compound  symmetry  theory  remark  result
MgCd2Zn5O8  P3m1  PBEsol  -  B0 127 GPa
β-tellurium(VI) oxide  -  PBEsol  without LO-TO splitting  highest phonon wavenumber at q = 0 (without LO–TO splitting) 787 cm⁻¹